Computed values

Crystal & Space group & System & Functional & Remark & Change in the relaxed work of separation per Fe atom (its segregation energy from the crystal to the new surface, negative if it embrittles) [eV] & Relative change in the relaxed work of separation (from the pure crystal's) [%] & Relaxed work of separation (both faces together) [J/m²] \\
\hline
AlN & P63mc & cleavage through a sheet of interstitial Fe in the (10-10) plane, wurtzite structure, 1.62 Fe per nm² or 1 per 4 primitive cells of the plane, neutral cell, cut between atomic planes 1.79 Å apart, with Al and N outermost on both sides & HSE06 on r2SCAN geometries & not checked against measurements; may depend on the slab's thickness & -4.95 & -27.5 & 3.39 \\